Computed values

crystal  system  method  remark  result
polar Pca2₁ phase of Hf0.5Zr0.5O2 with 6.25 cat.% Sn  ε = +2% (biaxial), (001) film, Hf15Zr15Sn2O64 SQS supercell, uniform P reversal, oxygen moving across the cation planes via a Pbcm structure  HSE06 on r2SCAN+rVV10 geometries  -  computed band gap Eg (at the transition state) 5.03 eV
ZrO2 in the tetragonal P42/nmc structure with Al replacing 12.5% of the cations, charge-balanced by vacancies on 3.12% of the O sites  in-plane cell vectors of the polar phase's (001) plane scaled by 0% biaxial strain, own orientation of lowest energy, one special quasi-random Zr28Al4O62 cell  r2SCAN+rVV10  not checked against measurements; the tetragonal cell is distorted, and is tetragonal only on average  computed band gap Eg (counting any defect levels) 4.29 eV
polar orthorhombic Hf0.5Zr0.5O2 (space group 29) with cation-site Y at 12.5% and compensating O vacancies on 3.12% of the O sublattice  ε = -2% (biaxial), (001) film, Hf14Zr14Y4O62 SQS supercell, uniform P reversal, oxygen moving across the cation planes via a Pbcm structure  HSE06 on r2SCAN+rVV10 geometries  -  computed band gap Eg (at the transition state) 4.76 eV
polar orthorhombic (Pca21) Hf0.5Zr0.5O2 with Ce on 6.25% of the cation sites  clamped to the polar phase's (001) plane at +3% biaxial strain, in its own lowest orientation, one quasi-random Hf15Zr15Ce2O64 cell  HSE06 on r2SCAN+rVV10 geometries  not checked against measurements  computed band gap Eg (counting any defect levels) 3.88 eV
an antiparallel bilayer of CdI2-type ZnBr2 on SnS2 in AbC AcB stacking  sites lettered from the bottom, anions in capitals, strained to a common lattice  optB86b-vdW  not checked against measurements  computed band gap Eg 1.53 eV
wurtzite-structure GaN containing 25 at.% zinc and 8.33 at.% molybdenum relative to total cations  zero pressure, single Ga32Zn12Mo4N48 SQS realization, uniform (no nucleation or domain walls) switching through the layered hexagonal structure  r2SCAN+rVV10  an electronic state is unsure; a structure has almost no gap, so the k-mesh may be too coarse; a structure wasn't relaxed in its final electronic state  computed band gap Eg (at the transition state) 0.17 eV
wurtzite-structure AlN containing 8.33 at.% beryllium and 8.33 at.% tin relative to total cations  unstressed, disorder represented by a single Al40Be4Sn4N48 quasirandom cell  HSE06 on r2SCAN+rVV10 geometries  this method missed its lab check  computed band gap Eg (counting any defect levels) 3.92 eV
wurtzite-type Al0.75Sc0.25N containing Zr at 6.25% of cation sites and charge-balancing cation vacancies at 2.08% of cation sites  (0001)-oriented film at +2% biaxial strain, single Al32Sc12Zr3N48 special quasirandom structure, lowest unconstrained polarization-switching path found for 48 formula units  HSE06 on r2SCAN+rVV10 geometries  -  computed band gap Eg (at the transition state) 3.39 eV